Computed values

CrWN2 (#164), -2% [0001] uniaxial strain by SevenNet-l3i5 (machine-learned potential) → elastic strain energy 10.12 meV per atom, stress along the uniaxial loading direction (positive for tension) -16.57 GPa
CuInBr4 (C2/m), on the lattice of CuGaBr4 by PBE+D3(BJ) → theoretical minimum direct band gap 0.501 eV